Computed values

We ran HSE06 on a single vacancy in alpha-boron (space group R-3m) (Wyckoff position 18h (0.14, 0.86, 0.14)) and found that its (0/-1) level relative to the valence band maximum is 0.50 eV, its (0/-1) level's depth below the conduction band minimum is 1.61 eV, its (-1/-2) level relative to the valence band maximum is 1.61 eV and its (-1/-2) level's depth below the conduction band minimum is 0.49 eV.
We ran r2SCAN+rVV10 on the (10-14) surface of Ce1 K1 S2 (space group R-3m) (S-terminated, with KCe beneath, from the bulk band edges) and found that its IP is 3.09 eV.
When interstitial S in CdZnS2 (space group Pna21) is calculated with r2SCAN with HSE06 band edges, the emission FWHM at room temperature for electron capture in charge state +1 is 0.36 eV.
We ran HSE06 on a zinc-for-indium substitution complexed with a magnesium-for-indium substitution in bixbyite indium(III) oxide (space group Ia-3) (remark: the host may rearrange around Mg_In–Zn_In(+1); the host may rearrange around Zn_In(+1)) and found that its E_bind for (Mg_In–Zn_In)[+1] formed from Mg_In[0] + Zn_In[+1] (positive means attraction) is 1.51 eV.
When the (001) surface of NiPd3 (space group P4/mmm) (ending in Pd over Pd and Ni) is calculated with r2SCAN, the work function is 5.08 eV.
When Cl migration by the interstitial mechanism in Si (diamond-cubic, charge +1) is calculated with CCSD(T) embedded in RPA+ (remark: The program warned of excitonic_instability at the lowest form or on the highest hop, so an electronic state may not be the lowest; At the highest saddle the closed shell isn't the lowest electronic state; HSE06's gap at that k-point is only 0.25 eV in one structure, and the RPA is unsure at small gaps; The program warned of excitonic_instability; The program warned of embedding_orbital_count_uncertain and excitonic_instability; not checked against measurements), the migration barrier in all three dimensions is 2.22 eV.
We ran r2SCAN with HSE06 band edges on a chlorine-for-oxygen substitution in 2H-copper scandium oxide (under the most favorable growth conditions for the defect) (remark: further charges may be stable) and found that its formation energy (charge +1, Fermi level at VBM) is 1.05 eV, its formation energy (charge 0, Fermi level at VBM) is 3.73 eV and its formation energy (charge -1, Fermi level at VBM) is 6.34 eV.
When the (101) surface of Cu2InAlSe4 (space group I-4) (ending in Cu over Se, from the bulk band edges) is calculated with HSE06, the conduction band minimum below the vacuum level is 4.32 eV.
When Ge migration by the vacancy mechanism in GaAs (zinc-blende, on Ga's site, paired with a vacancy of Ga, charge -2) is calculated with RPA+ on HSE06's orbitals (remark: HSE06's gap at that k-point is only 0.36 eV in one structure, and the RPA is unsure at small gaps; this method missed its lab check), the migration barrier in all three dimensions is 2.34 eV.
When a fluorine-for-oxygen substitution in O6 Sc1 Y3 (space group Ia-3) (under the most favorable growth conditions for the defect) is calculated with r2SCAN with HSE06 band edges, the ΔH_f (E_F = E_VBM + E_g/2) is -1.58 eV.
We ran PBE0 on a hydrogen interstitial defect complexed with a magnesium-for-aluminum substitution in θ-aluminum oxide and found that its E_bind for (Mg_Al–H_i)[+1] formed from Mg_Al[0] + H_i[+1] (positive means attraction) is 0.45 eV, its E_bind for (Mg_Al–H_i)[0] formed from Mg_Al[-1] + H_i[+1] (positive means attraction) is 0.85 eV and its E_bind for (Mg_Al–H_i)[-2] formed from Mg_Al[-1] + H_i[-1] (positive means attraction) is -0.41 eV.
When the (1 2 0) surface of Bi6 Ca4 O13 (space group Amm2) (terminated by 3 O, with Ca beneath) is calculated with r2SCAN, the computed band gap energy at the crystal face is 2.27 eV.